Simulation summary

C_O with added H near the a-SiO2/a-InGaZnO4 interface, 2.5 angstroms inside the InGaZnO4 (amorphous) from interface 2 | TASK (remark: one site in one model; one charge is only metastable; the glass itself may hold the carrier; the passivant doesn't stay bonded at the defect; includes a wider rearrangement of the stack; an unsure charge correction; its depth differs with its charge; the same calculation in HSE06 missed its lab check) | ε(+5/+4) − E_VBM, a-InGaZnO4 2.55 eV
amorphous InGaZnO_x (In/Ga/Zn molar ratio 2/1/3), O atom (bonded to 2 In and 2 Zn; 3.47 Å from the defect) at an O vacancy (charge 0; the missing O was bonded to 2 In, 1 Ga and 1 Zn; nearest metals In at 1.7 Å, Zn at 1.9 Å, Ga at 2.1 Å, In at 2.7 Å and Zn at 3.7 Å) | HSE06 on r²SCAN geometries (remark: such values missed their lab check; a learned potential made the glass) | ¹⁷O NMR quadrupolar coupling parameter C_Q 1.89 MHz
Mo (molybdenum) (Im-3m), ordered alloy with La substituting for 1 of 16 Mo atoms, Mo15La cell in Pm-3m, no net charge, uniaxial-stress tension in [100], other stress components zero | DFT-PBEsol | true stress at 1% tensile strain 3.57 GPa | true stress at 2.5% tensile strain 8.57 GPa | true stress at 5% tensile strain 15.8 GPa | true stress at 7.5% tensile strain 21.1 GPa | true stress at 8.8% tensile strain 22.6 GPa | true stress at 10% tensile strain 23.4 GPa
CH3CHCH2/PtSi(011) (b < a < c setting, Si-terminated) with 12.7 Pt/nm² preadsorbed, slab area 1.58 × 10⁻¹⁴ cm² per cell | rev-vdW-DF2 (remark: the surface itself rearranges; the layer rearranges into a lower form than its reference; the layer has a lower arrangement that the search missed; the layer is metastable) | nearest-neighbour C_ads–Pt_surf distance 2.12 Å | d_max(C-H) within the adsorbate 1.11 Å | maximum C–C bond distance in the adsorbate 1.51 Å
amorphous InGaZnO_x (In/Ga/Zn molar ratio 3/1/2), O atom (bonded to 2 In, 1 Ga and 1 Zn; 3.67 Å from the defect) at an O vacancy (charge 0; the missing O was bonded to 2 In, 1 Ga and 1 Zn; nearest metals In at 1.7 Å, Ga at 1.8 Å, In at 2.7 Å, Zn at 2.7 Å and Ga at 3.6 Å) | DFT-r2SCAN (remark: such values missed their lab check; a learned potential made the glass) | ¹⁷O NMR quadrupolar coupling parameter C_Q 4.14 MHz | quadrupolar asymmetry 0.84
gas-phase silyl group transfer between VOCl3 and SiHCl3 producing VO(SiCl3)Cl2 and HCl | transition-state theory with Eckart tunneling on PW6B95-D3(BJ)//ωB97X-D3(BJ) (remark: not checked against measurements) | log10 of the high-pressure-limit rate constant (cm³ molecule⁻¹ s⁻¹) at 100 °C -37.8 | log10 of the high-pressure-limit rate constant (cm³ molecule⁻¹ s⁻¹) at 200 °C -32.9 | log10 of the high-pressure-limit rate constant (cm³ molecule⁻¹ s⁻¹) at 300 °C -29.6 | log10 of the high-pressure-limit rate constant (cm³ molecule⁻¹ s⁻¹) at 400 °C -27.3
an O vacancy near the interface of Al2O3 on As-terminated GaAs(001), 2.2 Å into the amorphous Al2O3 from interface 1, the upper As-terminated (001) face of GaAs against Al2O3, at a site bonded to 4 Al | DFT-HSE06 (remark: one site in one model; a metastable level; a nearby site is lower; a lower state of another sort isn't counted; includes a wider rearrangement of the stack; not converged with the cell's size; a lower structure may be missing; this method missed its lab check) | +2/+1 CTL relative to the GaAs VBM 0.25 eV | E_CBM(GaAs) − ε(+2/+1) 1.00 eV | ε(+2/+1) − E_VBM, a-Al2O3 4.20 eV | separation between the amorphous Al2O3 conduction-band edge and the +2/+1 trap level, E_C − E_t 1.23 eV
bare (001) surface of C54-TiSi2, S atom (bonded to 2 O, and to Si of the surface) of intact adsorbed SO2, surface coverage 0.64 nm⁻² | RPBE ΔSCF on r²SCAN+rVV10 geometries (remark: not checked against measurements; the thin slab distorts; the surface is metastable, as it has a lower form; at best metastable, as a reacted form is lower) | S 2p3/2 BE shift from S with 2 bonded O neighbors in SO2 vapor (WF of the adsorbate-free surface added) -5.73 eV